Simulation summary

* ScCoTiSi₂ (C2/m), iron atom occupying a cobalt lattice site, substituted fraction x = 1/6: r²SCAN density of electronic states g(E) within roughly 0.4 eV on either side of the Fermi level 0.580 states/eV per atom
* Mg₈In (I4/mmm), neutral missing magnesium atom (next to 1 In and 11 Mg), cell size N_atoms = 27: LDA density of electronic states g(E) within roughly 0.4 eV on either side of the Fermi level 0.403 states/eV per atom
* W₃SnS₄Se₄ (Pm), chlorine atom occupying a sulfur lattice site (site 1 of 4), substituted fraction x = 1/8: rVV10 density of electronic states g(E) within roughly 0.4 eV on either side of the Fermi level 0.314 states/eV per atom
* La₂Pd₃AuSb₄ (P4̄m2), neutral missing antimony atom (site 2 of 3), cell size N_atoms = 30: r²SCAN density of electronic states g(E) within roughly 0.4 eV on either side of the Fermi level 0.383 states/eV per atom
* CaPdCuGa (R3m), neutral antisite palladium on the calcium sublattice, cell size N_atoms = 32: HSE06 density of electronic states g(E) within roughly 0.4 eV on either side of the Fermi level 0.337 states/eV per atom
* Ag₃AsO₄ (P4̄3n), cadmium atom occupying a silver lattice site, substituted fraction x = 1/12: HSE06 density of electronic states g(E) within roughly 0.4 eV on either side of the Fermi level 0.045 states/eV per atom
* ordered Sr₀.₃₇₅Ca₀.₆₂₅ (Cmmm): GGA-PBEsol density of electronic states g(E) within roughly 0.4 eV on either side of the Fermi level 1.274 states/eV per atom, G_Hill 7.40 GPa, polycrystalline Young's modulus (Hill) 19.13 GPa, Poisson's ratio (Voigt–Reuss–Hill average) 0.292
* CaMg5Sc4 (P4/mmm), neutral Mg vacancy (site 3 of 3), 40-atom cell: r²SCAN density of electronic states g(E) within roughly 0.4 eV on either side of the Fermi level 1.024 states/eV per atom
* Ge3SiC (Cm): r²SCAN density of electronic states g(E) within roughly 0.4 eV on either side of the Fermi level 0.043 states/eV per atom
* FeSi-type PdAl, magnesium atom occupying a palladium lattice site, with 25% magnesium: r²SCAN density of electronic states g(E) within roughly 0.4 eV on either side of the Fermi level 0.246 states/eV per atom
* Ti₃Ir₂CuGaAl₂ (Amm2), neutral antisite gallium on the iridium sublattice, cell size N_atoms = 27: r²SCAN+SOC density of electronic states g(E) within roughly 0.4 eV on either side of the Fermi level 0.531 states/eV per atom
* Co2Ni3Si10 (I4/mmm), Ge substituting for Si (site 1 of 3), 10% Ge: LDA density of electronic states g(E) within roughly 0.4 eV on either side of the Fermi level 0.195 states/eV per atom
* MoCu₂Al₆ (P3̄m1), neutral antisite copper on the molybdenum sublattice, cell size N_atoms = 36: GGA-PBEsol density of electronic states g(E) within roughly 0.4 eV on either side of the Fermi level 0.392 states/eV per atom
* TiNb₂Mo₃ (P4/mmm), tantalum atom occupying a niobium lattice site, substituted fraction x = 1/8: HSE06 density of electronic states g(E) within roughly 0.4 eV on either side of the Fermi level 0.918 states/eV per atom
* V₅RuGe₂ (P4̄m2), palladium atom occupying a ruthenium lattice site, substituted fraction x = 1/4: GGA-PBEsol density of electronic states g(E) within roughly 0.4 eV on either side of the Fermi level 0.667 states/eV per atom
* BaZnSn₂ (C2/c), gold atom occupying a zinc lattice site, substituted fraction x = 1/8: r²SCAN+D3(BJ) density of electronic states g(E) within roughly 0.4 eV on either side of the Fermi level 0.286 states/eV per atom
* TiW (R3), scandium atom occupying a titanium lattice site (12-fold site), substituted fraction x = 1/16: r²SCAN density of electronic states g(E) within roughly 0.4 eV on either side of the Fermi level 0.938 states/eV per atom
* Ba₅Al₆ (P6̄m2), calcium atom occupying a barium lattice site (16-fold site), substituted fraction x = 1/15: AM05 density of electronic states g(E) within roughly 0.4 eV on either side of the Fermi level 0.690 states/eV per atom
* Ni₇PdSe₈ (P3̄m1): vdW-DF-cx density of electronic states g(E) within roughly 0.4 eV on either side of the Fermi level 0.726 states/eV per atom
* Ca₄AuAg₂In (R3̄m): mTASK density of electronic states g(E) within roughly 0.4 eV on either side of the Fermi level 0.398 states/eV per atom
* La₂ScAg (P4mm), neutral antisite silver on the scandium sublattice, cell size N_atoms = 32: GGA-PBEsol density of electronic states g(E) within roughly 0.4 eV on either side of the Fermi level 1.264 states/eV per atom
* LaCo₂B₂ (I4/mmm), neutral oxygen interstitial defect, cell size N_atoms = 25: GGA-PBEsol density of electronic states g(E) within roughly 0.4 eV on either side of the Fermi level 0.391 states/eV per atom
* La2Ni4GeSi3 (P-4m2), neutral Ge-on-Si antisite (4-fold site), 30-atom cell: LDA density of electronic states g(E) within roughly 0.4 eV on either side of the Fermi level 0.641 states/eV per atom
* Ca2PtAuN (P4/mmm): GGA-PBEsol density of electronic states g(E) within roughly 0.4 eV on either side of the Fermi level 0.419 states/eV per atom